With r2SCAN, we obtain for Si3C (space group P3m1) a unit cell dimension a of 3.413 Å, a unit cell dimension c of 17.57 Å, a D_calc of 2.705 g cm⁻³, a ⟨dNN⟩ of 2.027 Å, a smallest first-neighbour distance of carbon of 1.913 Å and a first-shell C bond distance (max.) of 2.049 Å.